compound, space group, case, method, result
BaSr3Mg2As4 (barium strontium magnesium arsenide), Cm, uniaxially strained by -0.75% along [001], r2SCAN, "lowest zone-center optical phonon frequency (negative if imaginary) 69.49 cm^-1; orientationally averaged electronic relative permittivity εr,∞ 7.613; long-wavelength refractive index n∞ averaged over polarisation directions 2.759"
Ag2CdSiTe4, I-42m, -, r2SCAN, "lowest zone-center optical phonon frequency (negative if imaginary) 28.49 cm^-1; directionally averaged lattice thermal conductivity κL at 300 K 1.105 W/(m K); 300 K lattice thermal conductivity (LTC) transverse to the c axis 1.155 W/(m K); phonon thermal conductivity along the c-axis at 300 K 1.006 W/(m K); isotopically pure lattice thermal conductivity κ_pure at 300 K, averaged over x, y and z 1.121 W/(m K)"
intermetallic ScHfIrPd, F-43m, -, HSE06, lowest zone-center optical phonon frequency (negative if imaginary) 84.31 cm^-1
MgNiP (magnesium nickel phosphide), P-6m2, -, r2SCAN, lowest zone-center optical phonon frequency (negative if imaginary) 197.3 cm^-1